First-principles data

elementary step AlH(CH3)Cl* + * → Al(CH3)Cl* + H* on θ-CuAl2(001) with Al termination by rev-vdW-DF2 (remark: this method missed its lab check) → activation barrier from the adsorbed reactant 0.52 eV, energy of the transition state relative to the gas-phase reactant -1.23 eV
reaction Ir(hfac)* → Ir(CF3C(O)CC(CF3)O)* + H* on Ir(111), hfac: hexafluoroacetylacetonate by RPBE//rev-vdW-DF2 → activation barrier from the adsorbed reactant 2.58 eV
reaction C2H6* → 2 CH3* on Si-terminated C54-TiSi2(111) by r2SCAN+rVV10//rev-vdW-DF2 (remark: the same calculation in rev-vdW-DF2 missed its lab check) → activation barrier from the adsorbed reactant 2.50 eV, energy of the transition state relative to the gas-phase reactant 2.28 eV
SiH2I_ads → SiHI_ads + H_ads on silicon-terminated Mo3Si(110) by rev-vdW-DF2 (remark: this method missed its lab check) → activation barrier from the adsorbed reactant 0.25 eV
NiSi(010) surface step CH3CHCHC(ad) → CH3CCHC(ad) + H(ad) (Ni/Si-terminated, cell edges b < a < c) by r2SCAN+rVV10//rev-vdW-DF2 (remark: the same calculation in rev-vdW-DF2 missed its lab check) → activation barrier from the adsorbed reactant 1.33 eV
the reaction Ru(C2H5)Cp(CO)2* → Ru(cyclo[CCHCHCHCH])(C2H5)(CO)2* + H* on Ru(0001) precovered with 1.9 (Cp) per nm², 1.59 nm² cell by optB88-vdW//rev-vdW-DF2 (remark: the same calculation in rev-vdW-DF2 missed its lab check on clean surfaces' barriers) → activation barrier from the adsorbed reactant 0.39 eV, energy of the transition state relative to the gas-phase reactant -2.32 eV, energy of the transition state less that on the clean surface, both relative to the gas 0.03 eV
NH2_ads → NH_ads + H_ads on silicon-terminated NbSi2(10-12) by rev-vdW-DF2 (remark: this method missed its lab check; the surface itself rearranges) → activation barrier from the adsorbed reactant 1.29 eV
the reaction CuO(hfac)* → CuO* + hfac* on Cu(111), hfac: hexafluoroacetylacetonate by RPBE//rev-vdW-DF2 (remark: the top lies below the separated reactants or products) → activation barrier from the adsorbed reactant 1.09 eV